| Formula | Space group | System | Theory | Remark | Result |
|---|---|---|---|---|---|
| rhombohedral Pt-Cu-Zn compound Pt<sub>2</sub>CuZn | R-3m, no. 166 | - | r2SCAN+SOC | - | electronic DOS in a window of about ±0.2 eV centered on the Fermi energy 0.473 states/eV per atom; mean Fermi speed 6.785 10⁵ m/s |
| tetragonal Au-Cu-Zn compound Au<sub>12</sub>Cu<sub>3</sub>Zn | P4/mmm, no. 123 | In on the Au site (In<sub>Au</sub>) (site 3 of 5), 8.33% In | DFT-r2SCAN | - | unit cell dimension a 4.049 angstrom; unit-cell edge length c 16.06 angstrom; avg. dopant–NN distance (12 neighbors) 2.860 angstrom; ΔV/V (per-atom volumes) 1.157 % |
| cubic La-Pt-Ag compound LaPt<sub>4</sub>Ag | F-43m, no. 216 | In on the Ag site (In<sub>Ag</sub>), 1 in 8 | DFT-PBEsol | - | electronic DOS in a window of about ±0.4 eV centered on the Fermi energy 0.540 states/eV per atom |
| K2NaLiAg4I8 | P222 | - | HLE16 | - | electron effective mass 0.70 m0 |
| monoclinic La-Ru-Zn compound La<sub>4</sub>RuZn<sub>2</sub> | C2/m, no. 12 | - | v2-sregTM | - | electronic DOS in a window of about ±0.2 eV centered on the Fermi energy 0.898 states/eV per atom |
| orthorhombic thallium iron sulfide (Tl<sub>2</sub>Fe<sub>3</sub>S<sub>4</sub>) | Ibam, no. 72 | Zn on the Tl site (Zn<sub>Tl</sub>), 25% Zn | DFT-r2SCAN | doubtful | electronic DOS in a window of about ±0.4 eV centered on the Fermi energy 0.387 states/eV per atom; spin polarization P close to the Fermi level 3.50 %; net spin magnetisation per cell 7.024 μ_B; maximum site-projected spin moment 3.136 μ_B |
| monoclinic As<sub>6</sub>Ga<sub>6</sub>InSb | Cm, no. 8 | neutral Ga vacancy defect (Vac<sub>Ga</sub>) (site 3 of 6), 42-atom cell | r2SCAN+rVV10 | doubtful | net spin magnetisation per cell 1 μ_B; maximum site-projected spin moment 0.197 μ_B |
| orthorhombic TlCO2H | Pnna | - | DFT-PBEsol | - | mean atomic volume 15.7 A^3/atom |